Simulation summary

formula, functional, result
gas-phase oxidative addition of PH₃ to Pt(CH₃)₂ to form PtH(CH₃)₂(PH₂), ωB97X-D3(BJ), Hirshfeld partial charge on the Pt atom of the first reactant 0.17 e; reacting P-H bond distance in reactant 2 1.42 Å; Mayer bond order of the reacting P-H bond in the second reactant 0.98; Hirshfeld charge of the phosphorus atom in the second reactant 0.02 e
gas-phase oxidative addition of SiH₄ to Pt(CH₂CHCH₂)₂ to form PtH(CH₂CHCH₂)₂(SiH₃), ωB97X-D3(BJ), Hirshfeld partial charge on the Pt atom of the first reactant 0.27 e; reacting Si-H bond distance in reactant 2 1.48 Å; Mayer bond order of the reacting Si-H bond in the second reactant 0.96; Hirshfeld charge of the silicon atom in the second reactant 0.29 e